GGA-PBEsol gives NbWCo9Cu (space group R3m) an electronic density of states near the Fermi level (within about 0.4 eV) of 1.075 states/eV per atom, a spin polarization near E<sub>F</sub> of -44.08 %, a VRH shear modulus G of 108.7 GPa, a modulus of elasticity (Hill average) of 285.1 GPa, an elastic stiffness coefficient c<sub>11</sub> of 411.6 GPa and an elastic stiffness coefficient c<sub>12</sub> of 191.6 GPa. r²SCAN predicts that PdPt2Ni8 (space group C2/m) has a net magnetic moment μ of 0.67 Bohr magnetons per atom. GGA-PBEsol gives Co7 Ni2 Pt1 (space group P3m1, trigonal) an electronic density of states near the Fermi level (within about 0.2 eV) of 0.888 states/eV per atom, a spin polarization near E<sub>F</sub> of -63.77 % and a largest single-site spin moment (m<sub>max</sub>) of 1.717 Bohr magnetons. LDA gives Cd1 Ga1 Mg1 Ti1 (space group Pmmm, orthorhombic) (ε<sub>biax</sub> = -1.5% in the (010) plane) an electronic density of states near the Fermi level (within about 0.2 eV) of 0.465 states/eV per atom, an avg. Fermi velocity v<sub>F</sub> of 4.288 10⁵ m/s, a strain energy of 4.414 meV atom⁻¹ and a mean in-plane stress (negative in compression) of -2.903 GPa. r²SCAN predicts that ordered Sn<sub>0.25</sub>Ge<sub>0.75</sub>S (space group Pmmm, orthorhombic) has a volume per atom of 20.8 Å3/atom. r²SCAN predicts that Al1 Mn1 Pt1 (space group P6<sub>3</sub>/mmc, hexagonal) has a polycrystalline shear wave velocity of 2.361 km/s and a θ<sub>D</sub>^el of 320.7 K. WC predicts that I1 O6 Sc1 Sn1 (space group P312, trigonal) has a volume per atom of 12.6 Å3/atom. r²SCAN predicts that Al3 La1 Pd4 (space group C2/m, monoclinic) (ε<sub>biax</sub> = +1% in the (0001) plane) has a largest La–ligand distance in the first coordination shell of 3.162 Å and an out-of-plane strain normal to (0001) of -0.964 %. PET-OMat-S (machine-learned potential) gives Al7 Pt5 Rh2 (space group Cmmm, orthorhombic) a lowest zone-center optical phonon frequency (negative if imaginary) of 12.37 cm^-1. PET-OMat-S+D3(BJ) (machine-learned potential) gives Cd5 Hg2 S6 Se1 (space group R3m, rhombohedral) (remark: without LO-TO splitting) a top zone-centre optical mode of 292 cm^-1. PBEsol+DMFT predicts that Au2NiSn (space group P4/mmm) has a largest local d moment surviving at long times in the paramagnet of 0.337 Bohr magnetons, a maximum equal-time d-shell moment of 0.980 Bohr magnetons and a quasiparticle mass renormalisation of 1.687. LDA gives Pb2CdO3 (space group I4/mmm) a harmonic mean of the directional hole effective masses of 0.433 m_0. WC gives Al1 Co1 Pt1 Ti1 (space group F-43m, cubic) (uniaxial strain ∥ [001]: +2.4%) a net magnetic moment μ of 0.33 Bohr magnetons per atom. r²SCAN predicts that AgIn6Sb (space group P4/mmm) has a computed E<sub>g</sub> of 0.00 eV. LDA predicts that 3R-TaS<sub>2</sub> has an electronic density of states near the Fermi level (within about 0.2 eV) of 0.762 states/eV per atom and an avg. Fermi velocity v<sub>F</sub> of 2.799 10⁵ m/s. MACE-MPA-0 (machine-learned potential) predicts that ordered Co<sub>2</sub>Si<sub>0.5</sub>Ge<sub>0.5</sub> (space group Pmc2<sub>1</sub>, orthorhombic) has a bulk modulus B<sub>0</sub> of 215 GPa. GGA-PBEsol gives Fe4PtPd (space group F-43m) (+2% uniaxial strain along [001]) a net magnetic moment μ of 1.66 Bohr magnetons per atom. MS1 predicts that ordered SrTa<sub>0.5</sub>Nb<sub>0.5</sub>NO<sub>2</sub> (space group P4cc, tetragonal) (remark: doubtful: it includes the strain energy of another functional's geometry) has a formation energy of -2.40 eV/atom. vdW-DF2 predicts that Ag1 H3 K1 (space group I4/mmm, tetragonal) has a θ<sub>D</sub>^el of 246.9 K. Experimentally, unstrained BeO (P63mc) has a band gap of 10.6 eV. HSE predicts that wurtzite BeO (space group P63mc) (-1.2% uniaxial strain along [1-100]) has a computed E<sub>g</sub> (direct) of 9.690 eV, a harmonic mean of the directional hole effective masses of 0.982 m_0, a strain energy of 1.364 meV atom⁻¹ and a uniaxial stress (tension positive) of -5.090 GPa. HSE gives La4 O7 Pd1 (space group C2/m, monoclinic) a computed E<sub>g</sub> of 2.19 eV. r²SCAN gives O8 Pb5 Sr3 (space group I4mm, tetragonal) (cell parameters taken from Ba<sub>3</sub>Pb<sub>5</sub>O<sub>8</sub>) an average electron effective mass of 0.95 m_0. GGA-PBEsol gives Ga2 Rh2 Sn1 (space group P-3m1, trigonal) an elastic stiffness coefficient c<sub>44</sub> of 21.62 GPa, a ν<sub>VRH</sub> of 0.371, a longitudinal wave velocity of the polycrystalline aggregate of 4.533 km/s, a polycrystalline shear wave velocity of 2.052 km/s and a θ<sub>D</sub>^el of 268.9 K. HSE predicts that FeZn13 (space group C2/m) (+2.4% biaxial strain in the (001) plane) has an electronic density of states near the Fermi level (within about 0.4 eV) of 0.214 states/eV per atom.